Task: estimate the GGA-PBEsol result for B2 MnNi.
Answer: density of states within about 0.2 eV of the Fermi level 0.764 states/eV per atom, mean Fermi velocity 3.552 10⁵ m/s, spin polarisation near the Fermi level -59.32 % and largest spin moment on one atom 3.433 μB

Task: estimate the GGA-PBE result for the (110) surface of Rh3Te4 (C2/m) (7.6 Å film).
Answer: work function 4.66 eV

Task: estimate the GGA-PBE result for a two-dimensional crystal of TaAsBr (remark: doubtful).
Answer: density of states within about 0.4 eV of the Fermi level 0.686 states/eV per atom

Q: What does GGA-PBEsol give for the (100) surface plane of orthorhombic NiSi (Pmmn) (t_film = 7.4 Å)?
A: The surface energy is 1.82 J/m2.